DFT results

Compound, Symmetry, Method, Inelastic lifetime τ of 2 eV electrons from PBEsol-based G0W0 [fs], hot-electron inelastic scattering length at 2 eV by G0W0 starting from PBEsol [nm], hot-electron inelastic scattering length at 5 eV by G0W0 starting from PBEsol [nm], Hole lifetime at 2 eV (G0W0 on PBEsol) [fs], Inelastic mean free path λ_h for holes at 2 eV from one-shot GW with a PBEsol starting point [nm], Majority-to-minority electron IMFP ratio λ↑/λ↓ at 2 eV from G₀W₀ with a PBEsol starting point
cubic Co2 Fe1 Mn1, "Fm3̄m, No. 225", G₀W₀@PBEsol, 4.2, 1.3, 1.1, 4.4, 0.9, 20.4